With r2SCAN, we obtain for H interstitial at the (10-12) twin boundary in WC-type TaN (ground-state interstitial site, Γ = 1/0.69 atoms/nm²) (remark: not checked against measurements) a segregation energy from an interstitial site in bulk TaN (negative if bound) of -1.31 eV.